At the PET-OMat-S (machine-learned potential) level, BaRhZn₂ (R3m) shows a softest optical mode frequency at q = 0 (negative if unstable) of 42.69 cm-1.
At the r²SCAN+rVV10 level, a neutral H interstitial in Ag₂Cr₃TaS₈ (P2/m) (supercell size: 28 atoms) (remark: not the ground state) shows a net spin magnetisation per cell of 19 Bohr magnetons and a maximum local spin moment of 2.890 Bohr magnetons.
According to GW (G₀W₀@r²SCAN), a B dopant on a Ga site in beta-gallium(II) sulfide (1 out of 16) has a calculated largest energy gap near the Fermi level of 2.331 eV and a calculated ε(lowest unoccupied) − ε(highest occupied) of 2.331 eV. When undoped GaS (P63/mmc) is measured, the band gap is 2.5 eV.
According to GGA-PBEsol, the (010) surface of InAlPAs (Pmm2) (10.2 Å film) has a calculated bandgap of 0.70 eV.